Computed values

Within DFT-r2SCAN, orthorhombic Mg₆Rh₅ (Immm, no. 71) is found to have a net magnetization of 0.00 μB/atom. monoclinic Th₆N₅ (C2/m, no. 12) was studied in DFT-r2SCAN, where its net magnetization equals 0.00 μB/atom. Within DFT-HSE06, cubic CdZn₇Se₈ (F4̄3m, no. 216) is found to have a net magnetization of 0.00 μB/atom. CaVF5 (C2/c) was studied in DFT-r2SCAN, where its net magnetization equals 0.00 μB/atom. Within rev-vdW-DF2, alpha-GeTe is found to have a net magnetization of 0.00 μB/atom. Within r2SCAN+rVV10, monoclinic Ba₂Cu₂ThTe₅ (C2/m, no. 12) is found to have a net magnetization of 0.00 μB/atom. Within r2SCAN+rVV10, cubic perovskite CsPbF₃ is found to have a net magnetization of 0.00 μB/atom. monoclinic SrSnSiO₅ (C2/c, no. 15) was studied in DFT-r2SCAN, where its net magnetization equals 0.00 μB/atom. triclinic AgCl₂ (P1̄, no. 2) was studied in r2SCAN+rVV10, where its net magnetization equals 0.00 μB/atom. Within HSEsol, cubic BaZrO₃ is found to have a net magnetization of 0.00 μB/atom. Within DFT-r2SCAN, monoclinic Ti₂V₂C₃ (C2/c, no. 15) is found to have a net magnetization of 0.00 μB/atom. orthorhombic ZnAlSbTe (Pca2₁, no. 29) was studied in DFT-r2SCAN, where its net magnetization equals 0.00 μB/atom. Within DFT-r2SCAN, LaPd2O4 (I41/a) (remark: the magnetic order is undecided) is found to have a net magnetization of 0.06 μB/atom. tetragonal BaCaTi₂O₆ (I4mm, no. 107) was studied in r2SCANh, where its net magnetization equals 0.00 μB/atom. Within DFT-r2SCAN, monoclinic RbThF₅ (C2/c, no. 15) is found to have a net magnetization of 0.00 μB/atom. rhombohedral YAlCO (R3̄m, no. 166) was studied in r2SCAN+rVV10, where its net magnetization equals 0.00 μB/atom. hexagonal InHf₄N₃ (P6₃/mmc, no. 194) was studied in DFT-r2SCAN, where its net magnetization equals 0.00 μB/atom. Within DFT-HSE06, rhombohedral NaTi₂(AsO₄)₃ (R3̄c, no. 167) is found to have a net magnetization of 0.00 μB/atom. orthorhombic Mg₂TaN₃ (Cmc2₁, no. 36) was studied in DFT-r2SCAN, where its net magnetization equals 0.00 μB/atom. Within r2SCAN+rVV10, tetragonal Tb₅GeTe₄ (I4/m, no. 87) (remark: 4f moments left out) is found to have a net magnetization of 0.00 μB/atom. Hf7B4C4 (Immm) was studied in DFT-r2SCAN, where its net magnetization equals 0.00 μB/atom. orthorhombic Sr₂Al₂O₅ (Pbca, no. 61) was studied in DFT-HSE06, where its net magnetization equals 0.00 μB/atom. Within DFT-r2SCAN, tetragonal SrTi₂As₂O (P4/mmm, no. 123) is found to have a net magnetization of 0.00 μB/atom. Within r2SCAN+rVV10, GdAgBi2 (P4/nmm) is found to have a net magnetization of 0.00 μB/atom.